Calculated properties

r2SCAN predicts that interstitial O near the a-HfO2/a-InGaZn4O7 interface (0.5 Å into the amorphous InGaZn4O7 from interface 1, bonded to 2 O at charge +2, bonded to 2 Hf + 1 Zn at charge -2) (remark: one site in one model; a metastable level in HSE06; the glass itself may hold the carrier; includes a wider rearrangement of the stack; the defect moves or rebonds away from this site; the same calculation in HSE06 missed its lab check) has a transition level above valence band of amorphous InGaZn4O7 (-1/-2) of 0.96 eV.
r2SCAN gives N on O's site with added H near the interface of amorphous Al2O3 on amorphous InGaZn4O7 (2.2 Å into the amorphous InGaZn4O7 from interface 1) (remark: one site in one model; a metastable level in HSE06; the glass itself may hold the carrier; the passivant doesn't stay bonded at the defect; its depth differs with its charge; the same calculation in HSE06 missed its lab check) a transition level above valence band of amorphous InGaZn4O7 (+2/+1) of 0.00 eV and a transition level above valence band of amorphous InGaZn4O7 (+1/0) of 0.52 eV.